Simulation summary

Sc2O3 (scandium oxide) (Pbca) (+3.6% biaxial strain in (100), no Poisson relaxation) was studied in DFT-PBEsol, where its conduction-band effective mass equals 2.69 m_0. Within DFT (LDA), Pb2As2S3Po2 (P-3m1) (remark: doubtful: the gap is so narrow that the bands may be crossed or inverted) is found to have a computed energy band gap of 0.05 eV.